At the DD-PBE0 on HSE06 geometries level, a substitutional chromium impurity at the lanthanum site in A-type lanthana (charge +1, spin 1, about C3v symmetry, nucleus: Cr with 4 O at 1.77 to 1.82 Å, part of the defect and with the most spin) shows a Voronoi spin population of the atom of 1.882 electrons.